DFT results

Within HSE06 ΔSCF on r²SCAN geometries, a Ga atom (with a share of the trapped electrons; neighbours O at 1.82, 1.87 and 1.94 Å; nearest metal In at 2.59 Å; 2.11 Å from the defect) at an O vacancy holding one H (charge -1; as H on metal; the missing O was bonded to 2 In, 1 Ga and 1 Zn; nearest metals Zn at 2.0 Å, Ga at 2.1 Å, In at 2.3 Å, In at 2.5 Å and In at 3.2 Å) in amorphous In-Ga-Zn oxide (In:Ga:Zn = 3:1:1) (remark: not checked against measurements; a learned potential made the glass; it may ionize in a larger cell; metals trap two of the electrons, and in HSE06 such forms are almost never as stable as charge +1; without the cell's charged background, about 0.2 eV higher per unit of positive charge) is found to have a core-electron binding energy shift ΔCEBE of Ga 2p from the Ga mean in the defect-free film of -1.00 eV.
Within HSE06 ΔSCF on r²SCAN geometries, Cu on Ga's site next to a vacancy of As in zinc-blende GaAs (space group F-43m) (charge +1, atom: Ga with 3 As at 2.39 to 2.40 Å, 3.0 Å from the defect) (remark: such values missed their lab check, which had only other elements; one k-point can split like atoms by about 0.3 eV) is found to have a Ga 2p core-level shift relative to the perfect crystal of 0.90 eV.
A Ga atom (neighbours O at 1.84, 1.84 and 1.88 Å; H at 1.65 Å; nearest metal In at 3.18 Å; 1.65 Å from the defect) at an O vacancy holding two H (charge 0; as two H on metals; the missing O was bonded to 2 In, 1 Ga and 1 Zn; nearest metals Zn at 1.7 Å, Ga at 2.0 Å, In at 2.8 Å, In at 2.8 Å and In at 3.2 Å) in a-InGaZnO (In:Ga:Zn = 3:2:1) was studied in LAK ΔSCF on r²SCAN geometries (remark: not checked against measurements; a learned potential made the glass; includes a lasting rearrangement of the glass), where its core-electron binding energy shift ΔCEBE of Ga 2p from the Ga mean in the defect-free film equals 0.05 eV.
A Ga atom (with a share of the trapped electrons; neighbours O at 1.90, 1.91, 2.13 and 2.14 Å; nearest metal Ga at 2.38 Å; 4.44 Å from the defect) at interstitial H (charge -1; as a hydroxyl; nearest metals Ga at 2.3 Å, Ga at 2.4 Å, Ga at 2.6 Å, Ga at 2.7 Å and Zn at 3.1 Å) in Ga-Zn-O in the amorphous phase (Ga:Zn at. ratio 5:1) was studied in LAK ΔSCF on r²SCAN geometries (remark: not checked against measurements; a learned potential made the glass; metals trap two of the electrons; without the cell's charged background, about 0.2 eV higher per unit of positive charge), where its core-electron binding energy shift ΔCEBE of Ga 2p from the Ga mean in the defect-free film equals -0.40 eV.
A Ga atom (with a share of the trapped electrons; neighbours O at 1.86, 1.93 and 2.08 Å; nearest metal Ga at 2.42 Å; 3.12 Å from the defect) at an O vacancy holding one H (charge -1; as H on metal; the missing O was bonded to 2 Ga; nearest metals Ga at 1.9 Å, Ga at 2.3 Å, Zn at 2.6 Å, Ga at 2.9 Å and Zn at 3.0 Å) in amorphous In-Ga-Zn oxide (In:Ga:Zn = 1:4:1) was studied in LAK ΔSCF on r²SCAN geometries (remark: not checked against measurements; a learned potential made the glass; metals trap two of the electrons, and in HSE06 such forms are almost never as stable as charge +1; without the cell's charged background, about 0.2 eV higher per unit of positive charge), where its core-electron binding energy shift ΔCEBE of Ga 2p from the Ga mean in the defect-free film equals -0.17 eV.
Within r²SCAN ΔSCF on HSE06 geometries, a Ga atom (bonded to 3 O at 1.86 to 1.98 Å and 1 Zn at 2.39 Å; 1.4 Å from the defect's centre; 0.6 Å into the amorphous InGa3Zn2O8 from the interface) at an O vacancy (charge 0; 0.2 Å into the amorphous InGa3Zn2O8 from the interface) in a stack of Al₂O₃ on InGa₃Zn₂O₈ (both amorphous) (remark: atoms' shifts narrowly missed their lab check; one small model of the interface) is found to have a Ga 2p chemical shift relative to the same atom in the absence of the defect of -0.83 eV.
Within HSE06 ΔSCF on r²SCAN geometries, a Ga atom (with a share of the trapped electrons; neighbours O at 1.87, 1.87 and 1.88 Å; nearest metal Ga at 2.44 Å; 1.56 Å from the defect) at an O vacancy (charge 0; the missing O was bonded to 2 Ga and 1 Zn; nearest metals Ga at 1.6 Å, Ga at 1.7 Å, Zn at 2.7 Å, Ga at 3.4 Å and Zn at 3.5 Å) in a-InGaZnO (In:Ga:Zn = 2:3:1) (remark: not checked against measurements; a learned potential made the glass) is found to have a core-electron binding energy shift ΔCEBE of Ga 2p from the Ga mean in the defect-free film of -0.25 eV.
Within HSE06 ΔSCF on r²SCAN geometries, a Ga atom (neighbours O at 1.80, 1.82, 1.84 and 1.94 Å; nearest metal In at 3.01 Å; 2.23 Å from the defect) at an O vacancy (charge +2; the missing O was bonded to 3 In and 1 Ga; nearest metals Ga at 2.2 Å, In at 2.3 Å, In at 2.8 Å and Ga at 3.9 Å) in amorphous In-Ga-Zn oxide (In:Ga:Zn = 10:1:1) (remark: not checked against measurements; a learned potential made the glass; includes a lasting rearrangement of the glass; without the cell's charged background, about 0.2 eV higher per unit of positive charge) is found to have a core-electron binding energy shift ΔCEBE of Ga 2p from the Ga mean in the defect-free film of 0.39 eV.
Within LAK ΔSCF on r²SCAN geometries, a Ga atom (neighbours O at 1.80, 1.83, 1.86 and 1.87 Å; nearest metal Zn at 3.13 Å; 2.27 Å from the defect) at interstitial H (charge +1; as a hydroxyl; nearest metals Ga at 2.3 Å, In at 2.6 Å, In at 2.8 Å, Ga at 3.1 Å and In at 3.2 Å) in amorphous In-Ga-Zn oxide (In:Ga:Zn = 2:1:1) (remark: not checked against measurements; a learned potential made the glass; includes a lasting rearrangement of the glass; without the cell's charged background, about 0.2 eV higher per unit of positive charge) is found to have a core-electron binding energy shift ΔCEBE of Ga 2p from the Ga mean in the defect-free film of -0.05 eV.
A Ga atom (with a share of the trapped electrons; neighbours O at 1.84, 1.89 and 1.93 Å; nearest metal Ga at 2.44 Å; 1.74 Å from the defect) at an O vacancy holding one H (charge -1; as H on metal; the missing O was bonded to 2 Ga and 1 Zn; nearest metals Ga at 1.5 Å, Ga at 1.7 Å, Zn at 2.1 Å, Zn at 3.2 Å and Zn at 3.4 Å) in a-InGaZnO (In:Ga:Zn = 1:1:2) was studied in HSE06 ΔSCF on r²SCAN geometries (remark: not checked against measurements; a learned potential made the glass; metals trap two of the electrons, and in HSE06 such forms are almost never as stable as charge +1; without the cell's charged background, about 0.2 eV higher per unit of positive charge), where its core-electron binding energy shift ΔCEBE of Ga 2p from the Ga mean in the defect-free film equals -0.85 eV.
Within PBEsol ΔSCF on HSE06 geometries, a Ga atom (bonded to 4 N at 1.86 to 2.05 Å; 1.9 Å from the defect's centre; 1.5 Å into the GaN from the interface at the N face (000-1) of GaN) at an N dangling bond (backed by three Ga) (charge -1; 1.1 Å into the GaN from the interface at the N face (000-1) of GaN) in a stack of GaN(0001)–HfO₂ interface structure (remark: atoms' shifts narrowly missed their lab check; one small model of the interface) is found to have a Ga 2p BE shift (reference: mean line position inside defect-free GaN) of -0.77 eV, an initial-state (IS) core-level shift ΔE_IS of Ga 2p, with the mean binding energy inside the defect-free GaN taken as zero of -0.75 eV and a Ga 2p core-level shift due to final-state screening, measured from the interior average of the GaN with the defect absent of -0.02 eV.
A Ga atom (bonded to 3 N at 1.92 to 2.01 Å and 1 O at 2.06 Å; 1.6 Å from the defect's centre; 0.7 Å into the Al0.25Ga0.75N from the interface at the metal face (0001) of Al0.25Ga0.75N) at a Ga dangling bond (backed by three N) with added F (charge 0; at the interface at the metal face (0001) of Al0.25Ga0.75N) in a stack of Al₀.₂₅Ga₀.₇₅N/SiO₂ heterostructure formed on the polar surfaces of Al₀.₂₅Ga₀.₇₅N was studied in r²SCAN ΔSCF on HSE06 geometries (remark: atoms' shifts narrowly missed their lab check; one small model of the interface; the passivant doesn't stay bonded at the defect; the defect has rebonded away from its first site), where its Ga 2p chemical shift relative to the same atom in the absence of the defect equals 0.95 eV.